Hf1 La2 Ni1 O6 (P4/mmm)
functional: MACE-MPA-0 (machine-learned potential)
remark: without LO-TO splitting
highest Γ-point phonon frequency: 692 cm⁻¹

cubic strontium zirconium oxide, at 1.5 GPa
functional: PET-MAD-S 1.6 (machine-learned potential)
remark: without LO-TO splitting
highest Γ-point phonon frequency: 570 cm⁻¹